Within diffusion Monte Carlo on cohesion (with LDA's fixed nodes, against r²SCAN), KNa₇Al₈Si₈O₃₂ (P1) is found to have a correction by diffusion Monte Carlo to the cohesive energy of 0.03 eV per atom.